First-principles data

Compound  Symmetry  System  Functional  Bayesian error estimate σ for the adsorption energy of oxygen (BEEF-vdW) [eV]
Ir2MgB2  Fddd  (111)-oriented surface  the study of adsorption in BEEF-vdW (on RPBE's structures)  0.25